Simulation summary

When a shorted capacitor of polar (Pca21) HfO2 (001) between Ta-ended TaC(111) electrodes (8 cation planes thick, rock-salt TaC strained to fit the film, abrupt single-domain model, polarization counted from cubic fluorite) is calculated with spin-polarized r2SCAN+rVV10 on geometries relaxed without spin (remark: the same calculation in r2SCAN+rVV10 missed its lab check; includes any change in the interface's bonding), the Φn(P away from electrode) − Φn(P toward electrode) is -0.64 eV.